DFT results

When the (110) surface of InSb (F-43m) is measured, the electron affinity is 4.59 eV (single crystal, (110) face, photoelectric threshold minus gap). The (110) surface plane of zinc-blende InSb (thickness t = 14.1 Å) was studied in PBE, where its EA equals 4.1 eV.

A freestanding sheet of InS was studied in HSE06@PBE, where its EA equals 4.4 eV.

Within PBE+D4, the (010) surface plane of BaS2 (C2/c, No. 15) (thickness t = 9.6 Å) is found to have an EA of 2.7 eV.

Within HSE06@PBE, the (11-20) surface plane of NaSbSeTe (R3m, No. 160) (thickness t = 10.6 Å) is found to have an EA of 3.6 eV.

Within PBE+D3(BJ), a sheet of WMoS2Se2 (Pm) (1 layer) is found to have an EA of 3.8 eV.

A sheet of CrOBr was studied in PBEsol, where its EA equals 4.7 eV.

Within PBEsol, the (010) surface plane of InAl3N4 (Cm, No. 8) (thickness t = 4.8 Å) is found to have an EA of 4.1 eV.

The (010) surface plane of GeSiO4 (Cmmm, No. 65) (thickness t = 12.3 Å) was studied in PBE, where its EA equals 6.0 eV.

Within LDA, a freestanding sheet of Mo2SSe3 (P2/m, No. 10) (number of layers: 2) is found to have an EA of 4.1 eV.

Within LDA, the (001) surface plane of scheelite LaNbO4 (thickness t = 14.7 Å) is found to have an EA of 3.4 eV.

Within PBE, the (11-20) surface of CdZnS2 (R3m) (4.0 Å film) is found to have an EA of 3.7 eV.

Within rev-vdW-DF2, a freestanding sheet of SnPt3S2Se6 (P2/m, No. 10) (1-layer slab) is found to have an EA of 4.7 eV.

Within PBE, the (0001) surface plane of GaAlO3 (R-3, No. 148) (thickness t = 4.5 Å) is found to have an EA of 3.1 eV.

The (100) surface plane of HgZnF4 (Cmmm, No. 65) (thickness t = 3.5 Å) was studied in PBEsol+D3(BJ), where its EA equals 5.7 eV.

The (010) surface plane of monoclinic Cu2GeS3 (Cc, No. 9) (thickness t = 5.6 Å) was studied in r2SCAN, where its EA equals 5.3 eV.

Measurements on SnS2 (P-3m1) find an electron affinity of 4.2 eV. A freestanding sheet of 1T-SnS2 (number of layers: 3) was studied in HSE06, where its EA equals 4.9 eV.

Experiment gives SiO2 (phase not stated) an electron affinity of 0.9 eV. Within SCAN, the (001) surface plane of low cristobalite (SiO2) (thickness t = 8.9 Å) is found to have an EA of 4.5 eV.

The (010) surface plane of InGaAlAs3 (Imm2, No. 44) (thickness t = 8.2 Å) was studied in WC, where its EA equals 3.9 eV.

The (001) surface of diamond cubic Si (Fd-3m) (4.1 Å film, hydrogen-capped) was studied in PBE, where its EA equals 3.4 eV.

The (110) surface plane of AgPS3 (C2/m, No. 12) (thickness t = 11.3 Å) was studied in PBE, where its EA equals 4.2 eV.

A sheet of WS2 (under +1.2% of biaxial strain in its plane) was studied in r2SCAN, where its EA equals 4.0 eV.

Within HSE06@PBE, a freestanding sheet of Ga2TeSe (P3m1, No. 156) (number of layers: 3) (remark: doubtful) is found to have an EA of 3.6 eV.

A (001)-oriented film of ZrO2 (≈14-Å-thick layer) was studied in HSE06@PBE, where its EA equals 2.1 eV.

A freestanding sheet of 2H-WTe2 (number of layers: 4) was studied in HSE06@PBE, where its EA equals 3.4 eV.